Computed values

At the transition-state theory on r2SCAN+rVV10 level, the reaction N-H* + ZrCp(NMe2)3 → N-Zr(C5H5)(NMe2)2* + HNMe2 (first ligand exchange) on α-cristobalite SiO2(101) with 4.9 NH2 per nm² (1.63 nm² cell) (remark: this method missed its lab check on barriers; the surface is metastable, as it has a lower form) shows a log10 of the rate constant of crossing the barrier in s⁻¹ (from the adsorbed state, 100 °C) of 7.9, a log10 of the rate constant of crossing the barrier in s⁻¹ (from the adsorbed state, 200 °C) of 8.8, a log10 of the rate constant of crossing the barrier in s⁻¹ (from the adsorbed state, 300 °C) of 9.4 and a log10 of the rate constant of crossing the barrier in s⁻¹ (from the adsorbed state, 400 °C) of 9.8.